- Zr₂CN (R3̄m), (101̄0) face, 3.8 Å film: GGA-PBEsol surface energy 2.8 J/m2